ScCo4B (P6/mmm) was studied in DFT-r2SCAN, where its net magnetization equals 0.00 μ_B/atom. HgMnTe2 (R3m) was studied in r2SCAN+rVV10, where its net magnetization equals 0.80 μ_B/atom. LiNpMo2O8 (C2) was studied in r2SCAN+U, where its net magnetization equals 0.33 μ_B/atom. RbIrHCl6 (Pm) was studied in r2SCAN+rVV10, where its net magnetization equals 0.00 μ_B/atom. Pb2ScUS6 (P2_1/c) was studied in DFT-r2SCAN, where its net magnetization equals 0.00 μ_B/atom. AuS2O6F2 (P-1) was studied in r2SCAN+rVV10, where its net magnetization equals 0.00 μ_B/atom. Ba2AuGa (R3m) was studied in r2SCAN+rVV10, where its net magnetization equals 0.12 μ_B/atom. Within DFT-r2SCAN, Ni15GaSi4 (P4/mmm) is found to have a net magnetization of 0.09 μ_B/atom.